First-principles data

r²SCAN+rVV10 gives K4Ce3DyS8 [R-3m] a site-projected moment m(Ce), neglecting Dy-4f moments of 0.99 μB.